At the r2SCAN+U level, Cs2RbTiF6 [P-1, No. 2] shows a F 2p orbital occupancy per atom of 5.7 and a mean energy of the filled fluorine 2p states measured from the valence band edge of -5.54 eV.
At the r²SCAN level, LiAcTh2N4 [Cmcm] shows an Ac 6d orbital occupancy per atom of 1.4, a mean energy of the filled actinium 6d states measured from the valence band edge of -1.99 eV, an Ac 5f orbital occupancy per atom of 0.4, a mean energy of the filled actinium 5f states measured from the valence band edge of -2.03 eV, a Th 6d orbital occupancy per atom of 1.8 and a mean energy of the filled thorium 6d states measured from the valence band edge of -2.29 eV.
At the r²SCAN level, TlAgMgF6 [P42nm, No. 102] shows a Tl 6s orbital occupancy per atom of 0.6, a mean energy of the filled thallium 6s states measured from the valence band edge of -7.24 eV, a Tl 6p orbital occupancy per atom of 0.5, a mean energy of the filled thallium 6p states measured from the valence band edge of -5.07 eV, an Ag 4d orbital occupancy per atom of 9.9 and a mean energy of the filled silver 4d states measured from the valence band edge of -0.81 eV.
At the r2SCAN+rVV10 level, NiAuBi3 [P21/m, No. 11] shows a Ni 3d orbital occupancy per atom of 8.9, a DOS-weighted average of E − EF over occupied Ni 3d states of -2.02 eV, an Au 5d orbital occupancy per atom of 9.7, a DOS-weighted average of E − EF over occupied Au 5d states of -4.70 eV, a Bi 6s orbital occupancy per atom of 1.9 and a DOS-weighted average of E − EF over occupied Bi 6s states of -11.03 eV.